Crystal, Symmetry, Case, Theory, Largest persistent d-electron local moment in the paramagnet [μ_B], Largest instantaneous d-electron local moment [μ_B]
ScAlTiO5, Cmc21, "Cl substituting for O (site 1 of 5), 1 in 30", PBEsol+DMFT, 0.946, 1.374
CoRhMnSi, "F-43m, No. 216", -, PBEsol+DMFT, 3.614, 3.759
Sn2NiF6, P-3, "(10-10) surface, 20.3 Å film", PBEsol+DMFT, 1.935, 1.952
linzhiite (FeSi2), -, -, PBEsol+DMFT, 0.179, 1.572